## Ti$_3$HfSi$_4$ in Pmmm
DFT (PBE) results
density of states within about 0.2 eV of the Fermi energy: 0.530 states/eV per atom

## hexagonal close-packed elemental magnesium, under an applied pressure of 2 GPa
SCAN results
density of states within about 0.2 eV of the Fermi energy: 0.377 states/eV per atom